Simulation summary

Calculations on triclinic Ni3O8P2 (#2) with r²SCAN+U yield a Vzz at the P nucleus of -1.80 ×10²¹ V/m² and an EFG asymmetry parameter η at the P site of 0.25.